Q: What does optB88-vdW//rev-vdW-DF2 give for N2O adsorbed on Rh(111) precovered with 1.9 acac per nm² (1.57 nm² cell, acac: acetylacetonate) (remark: the same calculation in rev-vdW-DF2 missed its lab check on clean surfaces; the clean surface's cell may differ in width)?
A: The weakening of adsorption relative to the clean surface (positive if weaker) is -0.15 eV.